First-principles data

r2SCAN+rVV10 run on YZn(110) grown on SrF2(111) (remark: this method failed a lab check: work of separation) finished: work of separation = 0.808 J/m²